Calculated properties

RPBE gives S segregated at the Σ7 (321)[-111] symmetric tilt grain boundary in fcc Ir (solute coverage of one atom per 0.83 nm²) (remark: only its sign in r2SCAN was checked against measurements) an effect of solute on work of separation, per solute atom, Rice-Wang (positive = cohesion-enhancing, negative = embrittling), without solute rearrangement to other surface sites of -1.89 eV.
RPBE predicts that θ-CuAl2 with Ti substituted on Cu sites at the (101)[010] symmetric tilt grain boundary (solute coverage of one atom per 0.92 nm²) (remark: not checked against measurements; a lower structure of the clean boundary exists) has a solute-induced change in the work of separation per solute atom in the Rice-Wang model, lowest-energy site on either fracture surface (negative = embrittling) of -0.08 eV.
RPBE gives Zn at the coincidence interface of Ru(0001) with bcc Ta(110) (one solute atom per 0.76 nm², matched at 6:5 surface cells, rotated by 19.5°, Ta strained by 0.2% and -1.8%) (remark: the same calculation in r2SCAN missed its lab check; an idealized interface, with no sites tried inside the Ta; the conductor would break within itself first) a Δ(2γ_int) per solute atom in the Rice-Wang model, solute on the Ru fracture surface (negative = embrittling) of -0.94 eV.
r²SCAN predicts that Mg substituting for Sc at the Σ5 (210)[001] symmetric tilt grain boundary in L1_2-Al3Sc (solute coverage of one atom per 1.12 nm²) (remark: not checked against measurements) has a solute-induced change in the work of separation per solute atom in the Rice-Wang model, lowest-energy site on either fracture surface (negative = embrittling) of -0.58 eV, a change in the Griffith work of interfacial separation due to the solute (most stable site on either fracture surface) of -0.08 J/m^2 and a fracture-surface segregation energy, lowest over the sites of both surfaces, relative to substitutional solute in bulk Al3Sc (negative = attractive) of -1.03 eV.
RPBE predicts that Si solute at the Σ13 (31-40)/[0001] symmetrical tilt grain boundary of hcp Ru (solute coverage of one atom per 0.83 nm²) (remark: only its sign in r2SCAN was checked against measurements; the host has moments that may be an artifact) has an effect of solute on work of separation, per solute atom, Rice-Wang (positive = cohesion-enhancing, negative = embrittling), without solute rearrangement to other surface sites of -0.08 eV.
RPBE gives the Σ5 (310)[001] symmetric tilt coincidence-site-lattice boundary in CsCl-type NiAl with Zn occupying the Al site (solute coverage of one atom per 0.78 nm²) (remark: not checked against measurements) a solute-induced change in the work of separation per solute atom in the Rice-Wang model, lowest-energy site on either fracture surface (negative = embrittling) of -0.28 eV.
GGA-PBEsol gives S in the fcc-Cu Σ9(111)/(-1-15)[1-10] asymmetric tilt GB (solute coverage of one atom per 1.00 nm²) (remark: only its sign in r2SCAN was checked against measurements) a solute-induced change in the work of separation per solute atom in the Rice-Wang model, lowest-energy site on either fracture surface (negative = embrittling) of -2.01 eV.
r²SCAN predicts that Mg at the Σ9 (114)[1-10] symmetric tilt grain boundary in bcc Mo (one solute atom per 0.84 nm²) (remark: only its sign was checked against measurements) has a solute-induced change in the work of separation per solute atom in the Rice-Wang model, lowest-energy site on either fracture surface (negative = embrittling) of -0.98 eV and a change in the Griffith work of interfacial separation due to the solute (most stable site on either fracture surface) of -0.19 J/m^2.
r²SCAN gives interfacial Zn in the Cu(111)/N-TiN(111) coincidence interface (N-terminated TiN) (area per solute 0.66 nm², supercell with 4:3 surface cells, rotation angle 30°, in-plane strains in TiN of -2.4% and -2.4%) (remark: this method missed its lab check; an idealized interface, with no sites tried inside the TiN) a Rice-Wang change in work of separation per solute atom, solute on the TiN fracture surface (negative if embrittling) of -0.41 eV and a change in interfacial work of separation ΔW_sep per area, solute on the TiN side after fracture of -0.10 J/m^2.
GGA-PBEsol predicts that Si solute at the Σ3 (112)[1-10] STGB in fcc Rh (solute coverage of one atom per 0.71 nm²) (remark: only its sign in r2SCAN was checked against measurements) has an effect of solute on work of separation, per solute atom, Rice-Wang (positive = cohesion-enhancing, negative = embrittling), without solute rearrangement to other surface sites of -0.33 eV.
GGA-PBEsol predicts that interstitial B at the (111) twin boundary in NiSi with the MnP structure (solute coverage of one atom per 1.14 nm²) (remark: not checked against measurements; the cut leaves faces that lie above the crystal's plain ones) has a solute-induced change in the work of separation per solute atom in the Rice-Wang model, lowest-energy site on either fracture surface (negative = embrittling) of -0.35 eV.
GGA-PBEsol predicts that Si at the coincidence interface of Mo(110) with TiN(001) (one solute atom per 0.84 nm², matched at 12:10 surface cells, rotated by 26.2°, TiN strained by -1.9% and -4.1%) (remark: the same calculation in r2SCAN missed its lab check; an idealized interface, with no sites tried inside the TiN; the fracture surfaces are metastable) has a Δ(2γ_int) per solute atom in the Rice-Wang model, solute on the Mo fracture surface (negative = embrittling) of -0.90 eV.